First-principles data

formula; method; remark; result
a-Sn₂₇Zn₉.₅O₆₃.₅; r²SCAN; a learned potential made the glass; static dielectric constant 16.0
amorphous Ti49Te51 oxide; r2SCAN with HSE06's shift; a learned potential made the glass; "calculated Tauc gap 3.75 eV; refractive index at 633 nm 2.258"
a-SbTeSe (atomic ratio Sb:Te:Se = 14:32:54); r2SCAN+rVV10; a learned potential made the glass; "density 5.138 g/cm³; Young's modulus 17.3 GPa; mean bond length 2.633 Å; formation energy 0.00885 eV/atom"
a-Zn₂₄.₆Si₉.₅W₅.₆O₆₀.₃; r2SCAN with HSE06's shift; a learned potential made the glass; "calculated Tauc gap 4.05 eV; refractive index at 633 nm 1.827"
a-Ta₁₄.₅Zr₁₂.₂Pb₆.₃O₆₇; r²SCAN; a learned potential made the glass; static dielectric constant 22.9
a-Al₁₅.₁Te₂₀.₈O₆₄.₂; r2SCAN+rVV10; a learned potential made the glass; "density 4.674 g/cm³; Young's modulus 57.8 GPa; mean coordination of the cations 4.11; mean bond length 1.869 Å; formation energy -1.90 eV/atom"
a-GeSbS (atomic ratio Ge:Sb:S = 35:26:39); r2SCAN with HSE06's shift; "a learned potential made the glass; this method failed a lab check: Tauc gap, between like materials"; calculated Tauc gap 0.668 eV
amorphous As14Si6Se59S21; r2SCAN with HSE06's shift; a learned potential made the glass; refractive index at 1550 nm 2.438
ZrNi metallic glass (atomic ratio Zr:Ni = 62:38); r²SCAN; a learned potential made the glass; "density 7.197 g/cm³; mean coordination 12.2; mean bond length 2.956 Å; formation energy -0.225 eV/atom"
a-GeAsSeS (atomic ratio Ge:As:Se:S = 27:27:20:26); r2SCAN with HSE06's shift; a learned potential made the glass; refractive index at 1550 nm 2.862
amorphous Sb30Te47Se23; r2SCAN with HSE06's shift; "a learned potential made the glass; this method failed a lab check: Tauc gap, between like materials"; calculated Tauc gap 0.711 eV
amorphous Si80Na20 oxide; r2SCAN+rVV10; a learned potential made the glass; "density 2.344 g/cm³; Young's modulus 62.1 GPa; mean coordination of the cations 4.23; mean bond length 1.828 Å; formation energy -2.89 eV/atom"
a-GeSiSbTe (atomic ratio Ge:Si:Sb:Te = 5:13:11:71); a learned potential; -; "density 5.167 g/cm³; number density 27.96 atoms/nm³; mean coordination 2.659"
ZrNi metallic glass (atomic ratio Zr:Ni = 76:24); r²SCAN; a learned potential made the glass; "density 6.922 g/cm³; mean coordination 12.4; mean bond length 3.061 Å; formation energy -0.105 eV/atom"
a-GeTeSe (atomic ratio Ge:Te:Se = 49:23:28); r2SCAN with HSE06's shift; a learned potential made the glass; refractive index at 1550 nm 4.147
a-AgSiSbSe (atomic ratio Ag:Si:Sb:Se = 24:10:13:53); r2SCAN with HSE06's shift; a learned potential made the glass; refractive index at 1550 nm 3.056
amorphous Zr30Si25Hf23Y22 oxynitride with 26% N; r²SCAN; a learned potential made the glass; static dielectric constant 19.0
a-GeSe (atomic ratio Ge:Se = 8:92); r2SCAN with HSE06's shift; a learned potential made the glass; refractive index at 1550 nm 2.575
a-GeSe (atomic ratio Ge:Se = 34:66); r2SCAN with HSE06's shift; a learned potential made the glass; refractive index at 1550 nm 2.530
a-Al₂₆.₈Lu₁₃.₂O₆₀; r²SCAN; a learned potential made the glass; static dielectric constant 10.9
a-Zr₂₀.₇Si₁₂.₇O₆₆.₇; r²SCAN; a learned potential made the glass; static dielectric constant 13.9
amorphous As17Te42Se21S20; r2SCAN with HSE06's shift; a learned potential made the glass; refractive index at 1550 nm 4.031
a-Zr₂₀.₅Zn₈.₈Nb₆O₆₄.₇; r²SCAN; a learned potential made the glass; static dielectric constant 22.3
a-Si–Al–O–N (23.6 at.% Si, 17.8 at.% Al, 28.1 at.% O and 30.5 at.% N); r2SCAN+rVV10; a learned potential made the glass; "density 2.985 g/cm³; Young's modulus 187 GPa; mean coordination of the cations 4.15; mean bond length 1.766 Å; formation energy -2.03 eV/atom"